{"compound": "amorphous InGaZnO4 (cooled at 270 K/ps)", "system": "O atom (bonded to 2 Ga and 1 Zn; 3.87 Å from the defect) at an O vacancy (charge +2; the missing O was bonded to 1 In, 1 Ga and 2 Zn; nearest metals Ga at 2.2 Å, In at 2.4 Å, Zn at 2.7 Å, Zn at 2.9 Å and Ga at 3.3 Å)", "method": "LAK on r2SCAN geometries", "remark": "such values missed their lab check; a learned potential made the glass", "¹⁷O quadrupole coupling C_Q (eQV_zz/h) [MHz]": 4.22}